Computed values

ZrNbTe4 [C2/m] by r2SCAN+rVV10 → calculated band gap 0.00 eV
Pt2Ge/InGaAs2(110) interface by r2SCAN with HSE06 band edges (remark: this method failed a lab check: a barrier's change between two contacts on one III–V crystal; this method failed a lab check: a barrier's change between two nitrides or other such compounds on Si or Ge) → n-type barrier height -0.0808 eV, p-type barrier height 0.600 eV
α-Co2Si(101) contact to cubic CdS(110) by r2SCAN+rVV10 with HSE06 band edges (remark: this method failed a lab check: a barrier's change between two metals on one substrate) → n-type barrier height -0.0166 eV, p-type barrier height 2.13 eV
tetragonal BiOF(001)/orthorhombic LiC(011) heterojunction by r2SCAN+rVV10 with HSE06 band edges → valence band step from LiC to BiOF -1.28 eV, conduction band step from LiC to BiOF -1.72 eV
P4/mmm TaRu(101) on P63/mmc Hf(10-11) by r2SCAN+rVV10 → work of interfacial separation 4.33 J m-2, minimum interfacial distance 2.62 Å, contact potential difference (CPD) 0.648 eV
hexagonal GaN(10-10)/tetragonal SrO2(001) heterojunction by r2SCAN+rVV10 with HSE06 band edges → valence band step from SrO2 to GaN 1.13 eV, conduction band step from SrO2 to GaN -0.375 eV
cubic Si(111) covered by monoclinic YNbO4(22-1) by r2SCAN+rVV10 → minimum interfacial distance 1.70 Å
CdNi deposited on amorphous HfO2 by r2SCAN (remark: a learned potential made the glass) → work function Φ of the detached electrode 3.93 eV, work of separation with slabs frozen at the interface geometry 0.696 J m-2
cubic Ge(110) covered by cubic Li2AgSb(110) by r2SCAN+rVV10 → work of interfacial separation 1.30 J m-2, minimum interfacial distance 2.56 Å, interfacial dipole shift -0.697 eV
cubic SrO(100)/monoclinic La2SiO5(100) heterojunction by r2SCAN+rVV10 with HSE06 band edges → valence band step from La2SiO5 to SrO 1.20 eV, conduction band step from La2SiO5 to SrO -0.266 eV
F-43m AgI(110) on Fd-3m Si(110) by r2SCAN+rVV10 with HSE06 band edges → valence band step from Si to AgI -0.180 eV, conduction band step from Si to AgI 0.980 eV
In0.9375Ga0.0625As0.4375P0.5625/In0.6875Ga0.3125As on InP(001) by HSE06 + spin-orbit coupling → conduction band step from In0.9375Ga0.0625As0.4375P0.5625 to In0.6875Ga0.3125As -0.214 eV, valence band step from In0.6875Ga0.3125As to In0.9375Ga0.0625As0.4375P0.5625 -0.230 eV, calculated Eg(In0.9375Ga0.0625As0.4375P0.5625) 0.921 eV, calculated Eg(In0.6875Ga0.3125As) 0.477 eV